Within r2SCAN+rVV10, NbTcO₆ [#113] is found to have a crystallographic density D_x of 4.98 g cm⁻³, a decomposition energy ΔE_d (compound minus competing phases) of 18 meV per atom and an E_coh of 5.86 eV/atom. Within DFT (r2SCAN), Ca₅Pt₃ [#140] is found to have a bulk elastic modulus of 52 GPa. Ba₂₄In₁₅BiP₃₂ [#1] was studied in HSEsol, where its volume per atom equals 29.4 Å3/atom. Within DFT (r2SCAN), ScTiFe₄ [#216] is found to have a heat of formation of -0.21 eV/atom. Within DFT (r2SCAN), Ti3Co4Be7Si [R-3m] is found to have a largest atomic magnetic moment of 1.31 μ_B, a volume magnetization μ_0M of 0.14 T and an unsigned degree of spin polarisation at E_F of 25 %. The (102) facet of AgZn₂InS₄ [#121] was studied in DFT (r2SCAN), where its ionization energy equals 5.93 eV. Within hybrid DFT (HSE06), YAgS₄ [#125] is found to have a theoretical E_g of 1.59 eV. Within r2SCAN+rVV10, NH₄Mo₇S₁₄·3NH₃ [#143] is found to have a magnetization M of 0.00 μ_B/atom.